At the r²SCAN level, BaZnSb2 in P4/nmm (under biaxial strain of +2.4% in the (001) plane) shows a strain energy per atom of 9.203 meV/atom and an average in-plane normal stress (+ tensile, − compressive) of 1.970 GPa. At the LDA level, InGa3As2Bi2 in Pmm2 (remark: doubtful: it includes the strain energy of another functional's geometry) shows a ΔEf of -0.06 eV atom⁻¹. At the LDA level, Hf6MnAsP in P-6 (spin-polarized, FM) (remark: doubtful) shows a net magnetization of 0.07 μ_B/atom. According to PBEsol, Ti5Mo4 in P-3m1 (under biaxial strain of -2.4% in the (10-10) plane) has a density of states within about 0.2 eV of the Fermi energy of 1.174 states/eV per atom, a strain energy per atom of 11.71 meV/atom and an average in-plane normal stress (+ tensile, − compressive) of -5.594 GPa. At the MACE-MPA-0 (machine-learned potential) level, FeCoNi2 in Pmm2 shows a volume per atom of 11.2 Å³/atom. At the PBEsol level, Ni3CuAl2 in P3m1 (under biaxial strain of -1.2% in the (11-20) plane) shows a volume per atom of 11.6 Å³/atom. At the PBEsol level, ZnY2GeN4 in I-42m shows a volume per atom of 14.5 Å³/atom. At the r²SCAN level, WNi3 in Pm-3n shows a bulk modulus of 268 GPa.